Crystal, Space group, Theory, Formation energy [eV per atom]
Ca₂Hf₂Si₂C, #139, DFT-r2SCAN, -0.69
TlTbS2, R-3m, r2SCAN+rVV10, -1.74
Gd₃Mn₃Cl, #187, DFT-PBE, -0.41
V₃GaN, #63, DFT-r2SCAN, -0.77
AgLaMn₂O₆, #74, DFT-PBE, -1.74
Mn4Pt5, I4/mmm, DFT-PBE, -0.43
TlCdSbTe₃, #160, r2SCAN+rVV10, -0.30
SrNi₃O₆, #10, DFT-r2SCAN, -1.48